Calculated properties

A Si atom (in SiH; bonded to H, and to 3 Ir of the surface) of reacted SiH2I2 (split into SiH (on Ir), H (on Ir) and 2 × I (on Ir)) on uncovered (111) face of iridium (surface concentration Γ = 0.98 nm⁻²) was studied in RPBE ΔSCF on r2SCAN+rVV10 geometries (remark: its lab check passed, but had no case like this; other products may be lower), where its E<sub>B</sub>(Si 2p3/2) (E<sub>F</sub> = 0, calibrated to one experimental line) equals 99.61 eV.
A Si atom (in C3H9Si; bonded to 3 C, and to O of the surface) of reacted SiMe3(OMe) (split into C3H9Si (on O) and CH3O (on Mo)) on (110) surface of molybdenum with a 2×1 superstructure of oxygen in threefold hollows at half-monolayer coverage (surface concentration Γ = 0.89 nm⁻²) was studied in PBEsol ΔSCF on r2SCAN+rVV10 geometries (remark: its lab check passed, but had no case like this; other products may be lower), where its E<sub>B</sub>(Si 2p3/2) (E<sub>F</sub> = 0, calibrated to one experimental line) equals 101.04 eV.